DFT results

With r2SCAN on HSE06 geometries, we obtain for the point defect C_{O} in α-quartz SiO2 (charge -1, spin 1/2, about C1 symmetry, nucleus: O with 2 Si at 1.59 to 1.65 Å, 2.82 Å from the atom with the most spin) (remark: in a test radical the isotropic part was over 25% off the all-electron value) an isotropic ¹⁷O hyperfine coupling a of -17.3 MHz and an axial ¹⁷O hyperfine coupling b (A∥ = a + 2b) of -3.96 MHz.
Calculations on a vacancy of In in bixbyite In2O3 (space group Ia-3) (charge +1, spin 1, on the In site with 6 O at a mean 2.19 Å, about C1 symmetry, nucleus: O with 3 In at 2.17 to 2.29 Å, with the most spin) with DFT-HSE06 (remark: a lower, rearranged state exists; the state is in doubt) yield an isotropic ¹⁷O hyperfine coupling a of -24.0 MHz, an axial ¹⁷O hyperfine coupling b (A∥ = a + 2b) of -65.3 MHz, a quadrupole coupling eQVzz/h of ¹⁷O of -14.5 MHz, a field-gradient asymmetry η of 0.19, a net spin on the atom (in its Voronoi cell) of 0.910 electrons and a net s spin on the atom (in its PAW sphere) of 0.013 electrons.
Calculations on the point defect Si_{Hf} in ordered Hf0.5Zr0.5O2 (space group Pc) (polar orthorhombic phase, Hf and Zr in alternate (001) planes, charge +1, spin 1/2, about C1 symmetry, nucleus: O with 2 Hf at 2.08 to 2.16 Å, 1 Zr at 2.21 Å and 1 O at 2.31 Å, 2.31 Å from the atom with the most spin) with PBEsol on HSE06 geometries yield an isotropic ¹⁷O hyperfine coupling a of -33.4 MHz, an axial ¹⁷O hyperfine coupling b (A∥ = a + 2b) of -48.2 MHz, a quadrupole coupling eQVzz/h of ¹⁷O of -3.71 MHz and a net spin on the atom (in its Voronoi cell) of 0.308 electrons.
Calculations on a H_{i}-B_{Si} pair in Si2N2O (space group Cmc21) (charge +1, spin 1/2, about C1 symmetry, nucleus: O with 1 B at 1.43 Å and 1 Si at 1.64 Å, 2.45 Å from the atom with the most spin) with PBEsol on HSE06 geometries yield an isotropic ¹⁷O hyperfine coupling a of -11.9 MHz, an axial ¹⁷O hyperfine coupling b (A∥ = a + 2b) of -8.50 MHz, a quadrupole coupling eQVzz/h of ¹⁷O of -5.94 MHz and a net spin on the atom (in its Voronoi cell) of 0.051 electrons.
With DFT-HSE06, we obtain for the point defect P_{O} in monoclinic Ga2O3 (charge 0, spin 1/2, on the O site with 3 Ga at a mean 1.91 Å, about Cs symmetry, nucleus: O with 4 Ga at 1.85 to 2.18 Å, 2.89 Å from the atom with the most spin) (remark: this charge is never the stable one) an isotropic ¹⁷O hyperfine coupling a of -15.4 MHz, an axial ¹⁷O hyperfine coupling b (A∥ = a + 2b) of -3.74 MHz, a quadrupole coupling eQVzz/h of ¹⁷O of -2.38 MHz, a field-gradient asymmetry η of 0.14, a net spin on the atom (in its Voronoi cell) of 0.021 electrons and a net s spin on the atom (in its PAW sphere) of 0.002 electrons.
Calculations on a V_{Al}-C_{Al} pair in alpha-Al2O3 (space group R-3c) (charge +3, spin 5/2, about C1 symmetry, nucleus: O with 3 Al at 1.89 to 2.00 Å, with the most spin, mean of 3 alike) with r2SCAN on HSE06 geometries (remark: in a test radical the isotropic part was over 25% off the all-electron value) yield an isotropic ¹⁷O hyperfine coupling a of -19.0 MHz and an axial ¹⁷O hyperfine coupling b (A∥ = a + 2b) of -21.7 MHz.
With DD-PBE0 on HSE06 geometries, we obtain for the point defect V_{O} in α-quartz GeO2 (space group P3121) (charge +1, spin 1/2, about C1 symmetry, nucleus: O with 2 Ge at 1.74 to 1.77 Å, 1.77 Å from the atom with the most spin, the higher in isotropic coupling's size of 2 such) (remark: this charge is never the stable one) an isotropic ¹⁷O hyperfine coupling a of -106 MHz, an axial ¹⁷O hyperfine coupling b (A∥ = a + 2b) of -12.1 MHz, a quadrupole coupling eQVzz/h of ¹⁷O of -8.00 MHz and a net spin on the atom (in its Voronoi cell) of 0.080 electrons.
Calculations on Zn on Ga's site in InGaZnO4 (space group P2/m) (Ga and Zn ordered in rows, charge +1, spin 1, about Cs symmetry, nucleus: O with 1 Ga at 1.93 Å and 2 Zn at 2.05 to 2.08 Å, with the most spin, mean of 2 alike) with PBEsol on HSE06 geometries yield an isotropic ¹⁷O hyperfine coupling a of -8.31 MHz, an axial ¹⁷O hyperfine coupling b (A∥ = a + 2b) of -24.0 MHz, a quadrupole coupling eQVzz/h of ¹⁷O of -2.41 MHz and a net spin on the atom (in its Voronoi cell) of 0.348 electrons.
With r2SCAN on HSE06 geometries, we obtain for interstitial O in cubic Y2O3 (space group Ia-3) (charge +1, spin 1/2, about C1 symmetry, nucleus: O with 1 O at 1.32 Å and 3 Y at 2.29 to 2.97 Å, part of the defect and with the most spin) (remark: in a test radical the isotropic part was over 25% off the all-electron value) an isotropic ¹⁷O hyperfine coupling a of -66.1 MHz and an axial ¹⁷O hyperfine coupling b (A∥ = a + 2b) of -85.6 MHz.
Calculations on the point defect V_{Hf} in zircon-type HfSiO4 (charge -3, spin 1/2, about Cs symmetry, nucleus: O with 1 Si at 1.61 Å and 2 Hf at 2.13 to 2.30 Å, 2.74 Å from the atom with the most spin, mean of 2 alike) with PBEsol on HSE06 geometries (remark: this charge is never the stable one) yield an isotropic ¹⁷O hyperfine coupling a of 0.08 MHz, an axial ¹⁷O hyperfine coupling b (A∥ = a + 2b) of -5.04 MHz and a net spin on the atom (in its Voronoi cell) of 0.029 electrons.
Calculations on In on Zn's site next to a vacancy of Zn in wurtzite ZnO (space group P63mc) (charge 0, spin 1/2, about C1 symmetry, nucleus: O with 4 Zn at 1.96 to 1.98 Å, 3.0 Å from the atom with the most spin) with PBEsol on HSE06 geometries yield an isotropic ¹⁷O hyperfine coupling a of -1.37 MHz, an axial ¹⁷O hyperfine coupling b (A∥ = a + 2b) of -6.92 MHz, a quadrupole coupling eQVzz/h of ¹⁷O of -0.59 MHz and a net spin on the atom (in its Voronoi cell) of 0.041 electrons.
With DFT-HSE06, we obtain for the point defect V_{Zr} in ZrSiO4 (space group I41/amd) (charge +1, spin 1/2, about C1 symmetry, nucleus: O with 2 O at 1.42 to 1.43 Å, part of the defect, 2.97 Å from the atom with the most spin) (remark: the state is in doubt) an isotropic ¹⁷O hyperfine coupling a of 0.36 MHz, an axial ¹⁷O hyperfine coupling b (A∥ = a + 2b) of -0.35 MHz, a quadrupole coupling eQVzz/h of ¹⁷O of 25.5 MHz, a field-gradient asymmetry η of 0.44 and a net spin on the atom (in its Voronoi cell) of 0.000 electrons.
With PBEsol on HSE06 geometries, we obtain for the point defect N_{O} in anatase (TiO2) (charge 0, spin 1/2, about C2v symmetry, nucleus: O with 3 Ti at 1.93 to 1.99 Å, 2.75 Å from the atom with the most spin, mean of 4 alike) (remark: this charge is never the stable one) an isotropic ¹⁷O hyperfine coupling a of -8.22 MHz, an axial ¹⁷O hyperfine coupling b (A∥ = a + 2b) of -7.40 MHz, a quadrupole coupling eQVzz/h of ¹⁷O of -0.78 MHz and a net spin on the atom (in its Voronoi cell) of 0.048 electrons.
With DFT-HSE06, we obtain for the point defect Si_{Hf} in baddeleyite-type HfO2 (charge -1, spin 1/2, about C1 symmetry, nucleus: O with 1 Si at 1.70 Å and 2 Hf at 2.13 Å, 1.7 Å from the atom with the most spin) an isotropic ¹⁷O hyperfine coupling a of -31.2 MHz, an axial ¹⁷O hyperfine coupling b (A∥ = a + 2b) of -7.84 MHz, a quadrupole coupling eQVzz/h of ¹⁷O of 2.64 MHz, a field-gradient asymmetry η of 0.77, a net spin on the atom (in its Voronoi cell) of 0.046 electrons and a net s spin on the atom (in its PAW sphere) of 0.004 electrons.
Calculations on the point defect N_{O} in monoclinic ZrO2 (space group P21/c) (charge +2, spin 1/2, on the O site with 3 Zr at a mean 2.09 Å, about C1 symmetry, nucleus: O with 3 Zr at 2.07 to 2.18 Å, 2.63 Å from the atom with the most spin) with DFT-HSE06 yield an isotropic ¹⁷O hyperfine coupling a of -4.86 MHz, an axial ¹⁷O hyperfine coupling b (A∥ = a + 2b) of -4.76 MHz, a net spin on the atom (in its Voronoi cell) of 0.029 electrons, a net s spin on the atom (in its PAW sphere) of 0.001 electrons and a net p spin on the atom (in its PAW sphere) of 0.023 electrons.